At the r2SCAN on HSE06 geometries level, the In–In complex (InSn–InSn) in rutile SnO2 (charge -1, spin 1/2, about Cs symmetry, nucleus: O with 1 Sn at 2.12 Å and 2 In at 2.21 to 2.25 Å, with the most spin) shows a nuclear quadrupole coupling constant of ¹⁷O of -10.4 MHz and a spin-up minus spin-down electron count in the atom's Voronoi cell of 0.736 electrons.
According to r2SCAN molecular dynamics, the recoil ejection of SiBr from the surface of bare p(2×2) buckled-dimer (100) surface of silicon modified by adding 3.4 bromine atoms per square nanometer (kick along the outward normal to the group SiBr as a whole, which has 3 Si-Si bonds to the surface and whose Si lies 2.08 Å below the highest atom, 1.18 nm² cell at 0 K, one trajectory after a recoil of 17.28 eV) has a maximum restoring force on SiBr of 4.52 eV/Å, an increase in SiBr height at maximum force F_max of 1.12 Å, a θ of ejected SiBr (from the normal, on clearing the surface) of 4 °, an in-plane translational energy of SiBr on leaving the surface of 0.05 eV, an internal (rotational + vibrational) kinetic energy of the ejected SiBr as it comes clear of 0.27 eV and a substrate kinetic energy as SiBr escapes from the surface of 0.47 eV.
At the r2SCAN+rVV10 level, N,Cl-codoped polar orthorhombic ZrO2 (Pca2_1) with N on 3.12% and Cl on 3.12% of the anion sites (stress-free, Zr32O60N2Cl2 cell, uniform polarization reversal through the tetragonal structure) shows an average anion displacement during polarization switching, measured against the cations of 0.596 Å and an effective charge per anion over the polarisation reversal path of -1.86 e.
At the DFT-r2SCAN level, Co on the Si site at the coincidence interface between tetragonal MoSi2(110) and Ti-terminated TiN(111) (most stable site, one solute atom per 0.71 nm², matched at 4:9 surface cells, rotated by 0.1°, TiN strained by 0.9% and 0.6%) (remark: an idealized interface, with no sites tried inside the TiN) shows a V_Vor(Co solute) of 14.0 Å3.
At the TASK level, hydrogen interstitial near the interface between monoclinic ZrO2(001) and amorphous SiO2 (1.5 Å into the amorphous SiO2 from interface 1, bonded to 1 O at charge +1, bonded to 1 Si at charge -1) (remark: one site in one model; shallow levels aren't counted; includes a wider rearrangement of the stack; its depth differs with its charge) shows a favored charge state at EF = EV of monoclinic ZrO2 of 1 e and an equilibrium charge state q for EF at the monoclinic ZrO2 CBM of -1 e.
At the HISS level, interstitial H near the interface of amorphous SiO2 on β-Ga2O3(010) (2.1 Å into the β-Ga2O3 from interface 2, bonded to 1 O at charge +1, bonded to 1 O at charge -1, Fermi level at the VBM of β-Ga2O3, against H2 molecules) (remark: one site in one model; the H stays a proton, with its electrons on the stack's own atoms; not checked against measurements) shows a formation energy (q = -1) of 5.35 eV.
According to r2SCAN on rescaled PBEsol geometries, cleavage through a sheet of Si on Fe sites in the (100) plane of Fe (space group Im-3m) (3.22 Si per nm² or 1 per 4 primitive cells of the plane, neutral cell, cut between atomic planes 1.39 Å apart) (remark: not checked against measurements) has a W_sep(with Si) − W_sep(pure) per Si atom for rigid cleavage of -0.08 eV, a peak tensile stress in unrelaxed cleavage, approximated by the stress at PBEsol's peak-stress opening of 31.4 GPa and a relative change in maximum cleavage stress compared with the pristine crystal, estimated at the PBEsol peak-stress separation of -2.5 %.
According to DFT-r2SCAN, an O atom (bonded to 1 In and 2 Zn at 1.92 to 2.13 Å) in amorphous In-Ga-Zn oxide (In:Ga:Zn = 2:1:3) (defect-free, quenched sample 6) (remark: such values missed their lab check; a learned potential made the glass) has an electric quadrupole coupling constant C_Q of the O-17 nucleus of -1.49 MHz and an asymmetry parameter η of the electric field gradient tensor of 0.24.
According to harmonic transition-state theory on r2SCAN+rVV10//rev-vdW-DF2, the reaction AlH3(N(CH3)3)* → AlH2(N(CH3)3)* + H* on Al/Ni-terminated NiAl(110) precovered with 3.0 Me-amd per nm² (1.64 nm² cell, Me-amd: N,N'-dimethylacetamidinate) (remark: the same calculation in rev-vdW-DF2 missed its lab check on clean surfaces' barriers; getting through the layer probably has a higher barrier; may be too fast, as any rise to the separated fragments isn't counted) has a log₁₀ of the forward rate constant kf (s⁻¹) at 200 °C of 13.0, a log₁₀ of the forward rate constant kf (s⁻¹) at 300 °C of 13.1, a log₁₀ of the forward rate constant kf (s⁻¹) at 400 °C of 13.1 and a log10(reaction probability per collision from the gas) at 300 °C, site blocking by the layer ignored of -0.1.
According to r2SCAN+rVV10, a surface Mo atom (bonded to 10 Mo, and to Zn and C of the adsorbate; 0.1 Å above the adsorbate-free surface's top heavy atom) beside intact adsorbed ZnMe2 on adsorbate-free Mo (110) facet (coverage 0.89 per nm²) (remark: at best metastable, as a reacted form is lower) has a minimum Mo–Mo bond length of 2.72 Å, a maximum Mo–Mo bond length of 3.25 Å, a Mo(surface)-Zn(adsorbate) bond distance of 2.59 Å and a Mo(surface)-C(adsorbate) bond distance of 2.69 Å.
At the optB86b-vdW level, a bilayer of H-WSTe (Te-W-S from the bottom) on H-WSTe (S-W-Te from the bottom) sliding from AbA BaB to AbA CbC stacking (sites lettered from the bottom, anions in capitals) (remark: not checked against measurements) shows a lattice parameter fixed to that of the isolated monolayer of 3.343 Å.
At the HSE06 on r2SCAN geometries level, an O atom (bonded to 2 In and 2 Zn; 3.52 Å from the defect) at an O vacancy with one H 4.4 Å away (charge -1; as H on metal; the missing O was bonded to 3 In; the metals nearest to the vacant site are In at 1.5 Å, In at 2.2 Å, Ga at 2.5 Å, In at 2.7 Å and In at 3.5 Å) in amorphous In-Ga-Zn-O (In:Ga:Zn = 3:1:2) (remark: such values missed their lab check; a learned potential made the glass; it may ionize in a larger cell; metals trap two of the electrons, and in HSE06 such forms are almost never as stable as charge +1; includes a lasting rearrangement of the glass) shows an electric quadrupole coupling constant C_Q of the O-17 nucleus of 2.79 MHz.
At the DFT-r2SCAN level, an ordered alloy with Ge on 1 of 8 Ga sites in GaAs (space group F-43m) (neutral Ga7GeAs8 cell of symmetry F-43m, in shear on (111) along [11-2], other stresses relaxed) shows an ε⊥ (normal to the slip plane) at shear strain γ = 42% of -1.5 %, an ε⊥ (normal to the slip plane) at shear strain γ = 45.5% of -2.1 % and an ε⊥ (normal to the slip plane) at shear strain γ = 49% of -2.7 %.
At the PBE0-D3(BJ) on r2SCAN+rVV10 geometries level, the reaction Zn-O + NH3 → Zn-NH2 + H-O of one molecule with one Zn-O bond in Zn2SiO4 glass (at one 1.98 Å bond picked as typical, with the attacked Zn bonded to 4 O, and the leaving O to 1 Si and 2 Zn at angles of 100° and 121° to the bond) (remark: a learned potential made the glass) shows a calculated HOMO–LUMO gap at Γ of the initial molecule-free cell of 4.85 eV and a calculated Eg (supercell, Γ, pre-reaction complex) of 4.77 eV.
At the r2SCAN on HSE06 geometries level, the Ca–Al complex (CaGa–AlGa) in β-Ga2O3 (charge 0, spin 1/2, on the Ga site with 6 O at a mean 2.00 Å and the Ga site with 6 O at a mean 2.00 Å, about C1 symmetry, nucleus: Ca with 6 O at 2.14 to 2.32 Å, part of the defect, 2.32 Å from the atom with the most spin) (remark: the isotropic part lacks core polarization) shows an isotropic ⁴³Ca hyperfine coupling a of 2.97 MHz and an anisotropic ⁴³Ca hyperfine constant b (A∥ = a + 2b) of -0.10 MHz.
According to DFT (LDA), wurtzite-structure Al0.75Sc0.25N containing 2.08 at.% magnesium and 2.08 at.% hafnium relative to total cations (stress-free, one quasi-random Al34Sc12HfMgN48 cell, uniform polarization reversal through the layered hexagonal structure) (remark: the same calculation in r2SCAN+rVV10 missed its lab check; real films switch at far lower fields) has a homogeneous-switching coercive field from the path's steepest slope, forward of 11.8 MV/cm and an intrinsic coercive field for backward switching, from the steepest slope of the energy path of 10.9 MV/cm.
At the LAK on r2SCAN geometries level, an In atom (bonded to 5 O and 1 H; to 5 O without the defect; 1.99 Å from the defect) at interstitial H (charge -1; as H on metal; nearest metals In at 1.9 Å, In at 2.0 Å, Zn at 2.7 Å, In at 3.2 Å and In at 3.4 Å) in amorphous ternary oxide containing indium and zinc in a mole ratio of 5 to 1 (remark: such values missed their lab check, which had only other elements; a learned potential made the glass; usually not the lowest form at this charge) shows a C_Q(¹¹⁵In) of 181 MHz.
At the r2SCAN on r2SCAN+rVV10 geometries level, one Ar atom in HfAl2O5 glass (remark: not checked against measurements; a learned potential made the glass; in some cells counted from a lower form of the glass) shows an incorporation energy at the lowest-energy site (relative to the isolated gas species, negative if bound, median of 5 supercells) of 1.76 eV.
At the DFT-HSE06 level, a Ge2Si≡Si• center near the interface of HfO2/SiO2 with Si0.75Ge0.25(001) coherently strained to Si (0.6 Å into the Si0.75Ge0.25 from interface 4, the lower (001) face of Si0.75Ge0.25 against SiO2, total charge 0, reaction: Si-H + H2O → Si-OH + H2) (remark: one path at one site in one model; not checked against measurements) shows an Ea (forward) of 1.67 eV, a reverse barrier of 1.73 eV and a reaction energy (negative = exothermic) of -0.06 eV.
At the DFT-PBEsol level, anti-site disordering in Hf2 Si1 (space group I4/mcm) (long-range order parameter 0.74, where 1 is ordered and 0 random) shows a closest Si···Si contact of 2.35 Å, a shortest Si–Hf distance of 2.52 Å and a closest Hf···Hf contact of 2.65 Å.
At the PBEsol on HSE06 geometries level, the F–Nb complex (F(i)–Nb(Hf)) in monoclinic HfO2 (space group P2_1/c) (charge -2, spin 1, about C1 symmetry, nucleus: Hf with 7 O at 2.00 to 2.32 Å, 3.8 Å from the atom with the most spin) (remark: hardly checked against measurements for such a metal; the isotropic part lacks core polarization) shows an A_iso(¹⁷⁷Hf) of 7.03 MHz and a ¹⁷⁷Hf anisotropic hyperfine parameter b (A∥ = a + 2b) of 0.42 MHz.
According to r2SCAN ΔSCF on HSE06 geometries, an O atom (bonded to 2 Si at 1.62 to 1.65 Å with an angle of 137°; 2.3 Å from the defect's centre; 1.9 Å into the amorphous SiO2 from the interface) at a Si dangling bond (backed by three O) with added Br (charge 0; 2.9 Å into the amorphous SiO2 from the interface) in a stack of SiO2/Si(001) stack (remark: atoms' shifts narrowly missed their lab check; one small model of the interface) has an O 1s binding energy shift relative to the average inside the defect-free amorphous SiO2 of -0.36 eV.
According to DFT-HSE06, the Zr–Y complex (ZrAl–YAl) in wurtzite AlN (space group P6_3mc) (charge 0, spin 1/2, about Cs symmetry) has a spin population summed over all Al atoms of 0.13 electrons, a spin population summed over all N atoms of 0.24 electrons, a spin population summed over all Y atoms of 0.10 electrons and a spin population summed over all Zr atoms of 0.53 electrons.
According to HSE06 on r2SCAN geometries, an O atom (neighbours Ga at 1.90 Å (which has 4 O), Zn at 2.07 Å (5 O), In at 2.08 Å (4 O), Zn at 2.08 Å (3 O); 2.57 Å from the defect) at interstitial H (charge -1; as H on metal; nearest metals Zn at 1.6 Å, In at 2.1 Å, In at 2.6 Å, In at 3.0 Å and In at 3.4 Å) in amorphous In-Ga-Zn-O (In:Ga:Zn = 2:1:2) (remark: such values missed their lab check; a learned potential made the glass; usually not the lowest form at this charge) has an electric quadrupole coupling constant C_Q of the O-17 nucleus of 2.68 MHz and an asymmetry parameter η of the electric field gradient tensor of 0.81.
According to HSE06 on r2SCAN geometries, an extra Y atom in organosilicate glass (SiCOH) with CH2 as a quarter of its bridges (mean over cells' lowest sites) (remark: not checked against measurements; the glass is a bond-switching model) has a trap level Et − Ev (3+/+) of 1.85 eV and a trap level Et − Ev (+/0) of 4.87 eV.
According to LAK on r2SCAN geometries, a metal with a share of the trapped electrons at interstitial H (charge -1; with two electrons trapped on metals) in amorphous ternary oxide containing gallium and zinc in a mole ratio of 1 to 1 (remark: such values missed their lab check; a learned potential made the glass; some sites may ionize in a larger cell; most sites include a lasting rearrangement of the glass) has a ⁶⁷Zn nuclear quadrupole coupling constant C_Q (mean absolute value, 27 sites with Zn in that position) of 27.7 MHz, a ⁶⁷Zn C_Q magnitude (min of 27 Zn sites) of 13.1 MHz, a ⁶⁷Zn NMR quadrupolar coupling magnitude abs(C_Q), highest of 27 Zn sites of 47.8 MHz, a 1σ spread in the magnitude of C_Q(⁶⁷Zn) across 27 Zn sites of 10.5 MHz, a size of the quadrupole coupling C_Q of ⁶⁷Zn, mean over the 5 sites where it's bonded to 2 O of 43.9 MHz and a size of the quadrupole coupling C_Q of ⁶⁷Zn, mean over the 22 sites where it's bonded to 3 O of 24.0 MHz.
According to r2SCAN ΔSCF on r2SCAN+rVV10 geometries, a Cl atom (bonded to Cl, and to Ga of the surface) of intact adsorbed Cl2 on bare (110) face of In0.5Ga0.5As (coverage 0.69 per nm²) (remark: not checked against measurements; the alloy is an ordered stand-in; at best metastable, as a reacted form is lower; less sure, as electrons probably drifted into a level that the hole pulls down) has a Cl 2p3/2 binding energy minus that of Cl bonded to Cl in gaseous Cl2 of -4.16 eV and a screening contribution to the Cl 2p3/2 binding energy shift vs. Cl bonded to Cl in gaseous Cl2 of -3.85 eV.
According to rev-vdW-DF2, the reaction SiClF3* → SiClF2* + F* on Si-terminated Mo5Si3(110) (remark: DFT didn't follow the whole path) has a transition-state Si–F bond length for the bond being broken of 1.72 Å, an imaginary frequency of the transition state (magnitude, rigid slab) of 55 cm⁻¹, a net Bader charge of the adsorbate at the transition state of -0.40 e and a zero-point energy correction to the forward activation energy of -0.03 eV.
At the DFT-r2SCAN level, an In atom (bonded to 6 O; 3.39 Å from the defect) at interstitial H (charge +1; as a hydroxyl; nearest metals Ga at 2.3 Å, Ga at 2.5 Å, Ga at 2.5 Å, Ga at 2.7 Å and Ga at 3.2 Å) in amorphous In-Ga oxide (In:Ga = 1:5) (remark: not checked against measurements; a learned potential made the glass; without the cell's charged background, about 0.2 eV higher per unit of positive charge; with the core hole its sign may differ) shows an In 1s BE shift (initial state only) vs. mean In BE of the defect-free film of -0.28 eV and an In 1s binding energy shift in the initial-state approximation, relative to the same atom without the defect of 0.03 eV.
According to ωB97M-V//ωB97X-D3(BJ), the gas-phase silylation Co(acac)2 + Si2H6 → Co(SiH3)(acac) + SiH3OC(CH3)(CHC(CH3)(O)) (acac: acetylacetonate) (remark: not checked against measurements; the saddle lies below the separated products) has a transition-state enthalpy relative to the free reactants at 298 K for the quartet pathway of 107.9 kJ mol⁻¹.
According to HSE06 on r2SCAN geometries, an O atom (bonded to 3 In and 1 Zn; 3.29 Å from the defect) at an O vacancy with one H 2.6 Å away (charge -1; as H on metal; the missing O was bonded to 1 In, 1 Ga and 2 Zn; the metals nearest to the vacant site are Ga at 1.6 Å, In at 1.7 Å, Zn at 2.2 Å, Zn at 2.3 Å and Zn at 3.6 Å) in amorphous In-Ga-Zn-O (In:Ga:Zn = 2:1:1) (remark: such values missed their lab check; a learned potential made the glass; metals trap two of the electrons, and in HSE06 such forms are almost never as stable as charge +1) has an electric quadrupole coupling constant C_Q of the O-17 nucleus of -2.60 MHz.
At the rev-vdW-DF2 level, N absorbed interstitially below the stepped Ir(211) surface (the most weakly bound atom of an adsorbed layer of 5.5 N atoms/nm² (4 per cell), with the others left on the surface, most stable site 2.15 to 4.3 Å deep) shows a height of the nitrogen atom over the uppermost atoms of the pristine surface of -2.97 Å, a N–Ir NN distance of 1.91 Å, a r(N···N) to the closest other N in the layer of 4.24 Å and a partial charge on N from Bader analysis of -0.81 e.